Computed values

Q: What does SevenNet-0 (machine-learned potential) give for Ba1 I1 O6 Y1 (space group P312)?
A: The formation energy is -1.99 eV per atom.

Q: What does DFT-LDA give for Cl4 Mn1 Rb2 (space group I4/mmm)?
A: The formation energy is -1.69 eV per atom.

Q: What does r2SCAN meta-GGA give for Co1 Ir2 Si3 Ti3 (space group P3m1)?
A: The formation energy is -0.46 eV per atom.

Q: What does r2SCAN meta-GGA give for Te4 V2 Zr1 (space group C2/m) (remark: doubtful: it includes the strain energy of another functional's geometry)?
A: The formation energy is -0.71 eV per atom.

Task: estimate the SevenNet-0 (machine-learned potential) result for Co1 Pd2 Sb8 (space group P-1) (remark: doubtful: it relaxed to a cell whose proportions differ from the given one's by over 8%).
Answer: formation energy -0.23 eV per atom

Q: What does DFT-LDA give for Pt2 Zr1 (space group Immm) (remark: doubtful: it includes the strain energy of another functional's geometry)?
A: The formation energy is -0.99 eV per atom.

Task: estimate the r2SCAN+D3(BJ) result for Sn4S4SeTe3 (space group P3m1).
Answer: formation energy -0.32 eV per atom

Q: What does DFT (PBEsol) give for Co4 Ge6 Nb1 (space group I-42m)?
A: The formation energy is -0.23 eV per atom.